Ca2PdAu (Fm-3m), (110) surface, 10.0 Å film / HISS+SOC (remark: doubtful: it includes the strain energy of another functional's geometry) / surface energy 0.64 J/m2
BaNiSi (Cmce, no. 64), (001) face, 7.5 Å film / r2SCAN / surface energy 1.17 J/m2